compound, case, method, remark, result
molybdenum interstitial in amorphous MgSiO3, "charge +3, Fermi level at mid-gap, mean over cells' lowest sites", DD-PBE0 on r2SCAN geometries, not checked against measurements; a learned potential made the glass, solution energy (against a free Mo atom) -3.87 eV
H2 adsorbed on ethylbenzene-precovered Mo(321) (1.8 PhEt/nm²), "1.67 nm² cell, PhEt: ethylbenzene", rev-vdW-DF2, this method missed its lab check on clean surfaces; it may split as it lands; the clean surface's cell may differ in width, change in adsorption energy from the clean surface (positive if weaker) 0.12 eV
clean β-Ga2O3(010) surface, "surface Ga atom (bonded to H and 3 O; 0.1 Å above the adsorbate-free surface's top heavy atom) beside reacted H2 (split into H (on Ga) and H (on O)), coverage 0.73 per nm²", r2SCAN ΔSCF on r2SCAN+rVV10 geometries, "its lab check passed, but had no case like this; the surface is metastable, as it has a lower form; its calibration, in a metal, may not carry over; other products may be lower", "core-level Ga 2p3/2 binding energy (from the vacuum level of the adsorbate-free surface, calibrated to one measured line) 1122.35 eV"
amorphous Ru45Ta30N25, melt-quenched, PBEsol, a learned potential made the glass, density 13.0 g/cm³